DFT results

With HSE06+D3(BJ), we obtain for ordered HfS1.6Se0.4 [C2/m, #12] a theoretical direct band gap of 1.826 eV and a harmonic mean of the directional hole effective masses of 0.424 m_e.